## AuF2 (space group I4/mcm, No. 140)
DFT-r2SCAN results
electron density-of-states effective mass: 3.7 m₀
effective conduction band density of states (300 K): 1.8e+20 cm⁻³
gap to the next-higher conduction band: 0.00 eV
hole effective mass: 3.7 m₀
density-of-states mass md* for holes: 6.0 m₀
effective DOS Nv (T = 300 K): 3.7e+20 cm⁻³

## Sr2NiF6 (space group P4_2/mnm, No. 136)
r²SCAN+U results
average Sr Bader charge: 1.72 e
average Ni Bader charge: 1.51 e
average F Bader charge: -0.82 e

## Eu3(BO3)2 (space group C2/c, No. 15)
r²SCAN+SOC results
spin part of the magnetisation: 1.65 T

## Pd3PtAu12 (space group P4/mmm, No. 123)
DFT-r2SCAN results
interband part of Im ε(ω) at a photon energy of 3 eV: 12
interband part of Im ε(ω) at a photon energy of 5 eV: 5.2

## LaBN2 (space group R-3c)
DFT-r2SCAN results
formation energy from the elements: -1.55 eV atom⁻¹

## K3Li2RuF9 (space group P-3m1, No. 164)
DFT-r2SCAN results
effective mass of electrons in the (001) plane: 35 m₀

## ZnPbP14 (space group Pnma)
DFT-HSE06 results
calculated bandgap: 1.92 eV

## RbK5I6 (space group C2/m, No. 12)
r²SCAN+rVV10 results
mean atoms-in-molecules (AIM) basin volume for Rb: 29.7 Å3
mean atoms-in-molecules (AIM) basin volume for K: 23.1 Å3
mean atoms-in-molecules (AIM) basin volume for I: 63.4 Å3

## NH4CN7 (space group P2_1, No. 4)
r²SCAN+rVV10 shifted to the HSE06 gap results
refractive index n (λ → ∞): 1.78
electronic dielectric constant: 3.18
n(589 nm): 1.82
Δn (long-wavelength limit): 0.624
refractive-index anisotropy at 589 nm: 0.684
Vd: 28

## 2H-LiNbSe2
DFT-r2SCAN results
average Li Bader charge: 0.89 e
average Nb Bader charge: 1.36 e
average Se Bader charge: -1.12 e

## Cs2Pu2O7 (space group C2/m, No. 12)
r²SCAN+U results
number of 2p electrons per oxygen atom in filled states: 4.5
occupied O 2p band center relative to the valence band maximum: -2.73 eV

## ordered Cd0.5Zn0.5Se (space group P3m1, No. 156)
r²SCAN+rVV10 results
compression modulus: 59 GPa